compound & space group & case & functional & remark & result \\
\hline
tetragonal CaSr8(0 0 1) slab & I4/mmm & slab thickness = 5.9 Å & DFT-PBEsol & doubtful & density of states within about 0.2 eV of the Fermi level 1.262 states/eV per atom \\
orthorhombic CoCrB(1 1 0) slab & Fmmm & slab thickness = 3.5 Å & DFT-PBEsol & doubtful & density of states within about 0.2 eV of the Fermi level 1.049 states/eV per atom; spin polarisation near the Fermi level -9.65 %; largest spin moment on one atom 1.538 μB \\
HfZrAg & P4/nmm & - & DFT-PBEsol & - & density of states within about 0.2 eV of the Fermi level 0.917 states/eV per atom; shear modulus (Hill average) 43.57 GPa; Young's modulus (Hill average) 115.4 GPa; elastic constant C11 164.5 GPa; elastic constant C12 64.88 GPa; elastic constant C13 94.70 GPa \\
hexagonal ruthenium monoboride(10-10) slab & P6_3/mmc & slab thickness = 7.4 Å & vdW-DF-C09 & - & density of states within about 0.2 eV of the Fermi level 0.513 states/eV per atom \\
HfZrCN & P3m1 & - & DFT-r2SCAN & - & density of states within about 0.2 eV of the Fermi level 0.227 states/eV per atom \\
hexagonal Cu2AuY3Mg3(10-10) slab & P-62m & slab thickness = 19.2 Å & DFT-HSE06 & - & density of states within about 0.2 eV of the Fermi level 0.711 states/eV per atom \\
tetragonal Cu4Pt5W(1 1 0) slab & P4/mmm & slab thickness = 3.9 Å & HISS & - & density of states within about 0.2 eV of the Fermi level 0.554 states/eV per atom \\
tetragonal PdNbTi2 & P4/mmm & - & DFT-r2SCAN & - & density of states within about 0.2 eV of the Fermi level 0.837 states/eV per atom; mean Fermi velocity 3.774 10⁵ m/s \\
Ca3Mg4Y2 & P-3m1 & (10-11) surface, 12.9 Å film & DFT-HSE06 & - & density of states within about 0.2 eV of the Fermi level 0.777 states/eV per atom \\
monoclinic ReW2S3Se3 & Cm & - & DFT (LDA) & - & density of states within about 0.2 eV of the Fermi level 0.529 states/eV per atom \\
AuY & - & slab cut parallel to the (100) plane, thickness of about 11 Å, with substitution of the outermost Au by Pd & DFT-PBEsol & - & density of states within about 0.2 eV of the Fermi level 0.657 states/eV per atom \\
Ni3AgSn3 & Cm & - & DFT-HSE06 & - & density of states within about 0.2 eV of the Fermi level 0.360 states/eV per atom \\
tetragonal In2AgSc3 & P4/mmm & - & DFT-PBEsol & - & density of states within about 0.2 eV of the Fermi level 0.843 states/eV per atom; shear modulus (Hill average) 33.77 GPa; Young's modulus (Hill average) 88.67 GPa; elastic constant C11 99.89 GPa; elastic constant C12 62.65 GPa; elastic constant C13 72.16 GPa \\
hexagonal PdPt(11-20) slab & P-6m2 & slab thickness = 12.2 Å & DFT-PBEsol & doubtful & density of states within about 0.2 eV of the Fermi level 2.004 states/eV per atom \\
ZnHf2N & - & slab cut parallel to the (11-20) plane, roughly 10 angstroms thick, using the ordered phase's crystallographic axes, outermost zinc atoms replaced by magnesium & DFT-r2SCAN & - & density of states within about 0.2 eV of the Fermi level 0.452 states/eV per atom \\
V3W3Mo2 & Immm & (100) surface, 6.1 Å film & DFT-HSE06 & doubtful: the cells may differ in a second way, such as a distortion that only some of them made, so their differences needn't come from the stated change & density of states within about 0.2 eV of the Fermi level 0.612 states/eV per atom \\
orthorhombic Pt7Co2 & Fmmm & - & DFT-PBEsol & - & density of states within about 0.2 eV of the Fermi level 1.031 states/eV per atom; spin polarisation near the Fermi level -34.45 %; shear modulus (Hill average) 108.9 GPa; Young's modulus (Hill average) 288.2 GPa; largest spin moment on one atom 2.060 μB; Poisson's ratio (Hill average) 0.323 \\
BaPb3 & - & (0001) film, about 14 Å thick, with Sb for the outermost Pb & r2SCAN+rVV10 & - & density of states within about 0.2 eV of the Fermi level 0.577 states/eV per atom \\
YbAu3 & Pmmn & - & DFT-r2SCAN & doubtful & density of states within about 0.2 eV of the Fermi level 0.275 states/eV per atom \\
orthorhombic MoTa(0 0 1) slab & Pmmm & slab thickness = 11.4 Å & DFT-HSE06 & - & density of states within about 0.2 eV of the Fermi level 0.651 states/eV per atom \\
hexagonal RhMg2Si(10-10) slab & P6_3/mmc & slab thickness = 7.2 Å & DFT-r2SCAN & - & density of states within about 0.2 eV of the Fermi level 0.479 states/eV per atom \\
Mg2Ga2Al3 & C2/m & (100) surface, 4.7 Å film & r2SCAN+D3(BJ) & - & density of states within about 0.2 eV of the Fermi level 0.377 states/eV per atom \\
MoNi8 & I4/mmm & (100) surface, 14.9 Å film & AM05 & doubtful: the cells may be in different spin or electronic states, so their differences needn't come from the stated change & density of states within about 0.2 eV of the Fermi level 1.551 states/eV per atom \\
tetragonal Ga3NiSr(1 0 0) slab & I4mm & slab thickness = 10.7 Å & DFT-HSE06 & doubtful & density of states within about 0.2 eV of the Fermi level 0.442 states/eV per atom \\
platinum dialuminide & - & slab cut parallel to the (311) plane, approximately 7 Å thick & DFT-HSE06 & - & density of states within about 0.2 eV of the Fermi level 0.435 states/eV per atom \\
orthorhombic MoTi2Ge2Si4(0 0 1) slab & C222 & slab thickness = 13.1 Å & DFT-PBEsol & - & density of states within about 0.2 eV of the Fermi level 0.656 states/eV per atom \\
orthorhombic BiAu(0 1 0) slab & Fddd & slab thickness = 9.1 Å & HISS & doubtful & density of states within about 0.2 eV of the Fermi level 0.404 states/eV per atom \\
tetragonal RhCa2N2(0 0 1) slab & I4/mmm & slab thickness = 18.4 Å & DFT-PBEsol & - & density of states within about 0.2 eV of the Fermi level 0.720 states/eV per atom \\
La3GeS2 & P-3m1 & (11-20) surface, 10.6 Å film & DFT-HSE06 & - & density of states within about 0.2 eV of the Fermi level 0.262 states/eV per atom \\
hexagonal Al6RhGe2(10-10) slab & P-62m & slab thickness = 11.6 Å & DFT-PBEsol & - & density of states within about 0.2 eV of the Fermi level 0.356 states/eV per atom \\
tetragonal SnNbHf & I4/mmm & - & r2SCAN+SOC & - & density of states within about 0.2 eV of the Fermi level 0.457 states/eV per atom \\
tetragonal Ru2V3 & P4/mmm & - & DFT-PBEsol & - & density of states within about 0.2 eV of the Fermi level 1.119 states/eV per atom; shear modulus (Hill average) 93.19 GPa; Young's modulus (Hill average) 249.9 GPa; elastic constant C11 390.8 GPa; elastic constant C12 198.0 GPa; elastic constant C13 193.1 GPa \\